Simulation summary

Ru₄Al₃Ga in #229 was studied in PET-OMAD-S (machine-learned potential), where its formation energy equals -0.55 eV atom⁻¹.

Ga₂S₃ in #109 was studied in r²SCAN+D3(BJ) (remark: doubtful: it includes the strain energy of another functional's geometry), where its formation energy equals -0.85 eV atom⁻¹. Experimentally, Ga2S3 (Cc) has a formation enthalpy of -516.3 kJ/mol (298 K).